MgIrSn4 (I4/mcm, #140) by DFT-r2SCAN → modulus of rigidity 17.4 GPa, Young's modulus 48.4 GPa, Poisson's ratio (μ) 0.39, volumetric mass density 8.56 g/cc, bulk modulus 72.8 GPa, A_U 16